First-principles data

r2SCAN+rVV10 predicts that a free-standing (100) film of 8 cation layers cut from rock salt (Fm-3m) MgO (2×2 cell, with 1 × (O replaced by 2 Cl) on each face per 35 Å² cell) (remark: not checked against measurements) has a γ$_{surf}$ (mean of both faces, relative to the crystal and free HCl and H2O at 0 K) of 1.08 J m-2, an energy relative to the bulk rock salt (Fm-3m) phase and free HCl and H2O at 0 K of 147.1 meV per cation, a substitution energy per O replaced with 2 Cl, relative to the clean slab, with HCl as reactant and H$_2$O as by-product (negative if exothermic) of -0.455 eV, a magnitude of the vacuum-level step across the film of 0.00 eV and a ΔIP vs. bare film (bulk VBM reference, mean of both surfaces) of 3.15 eV.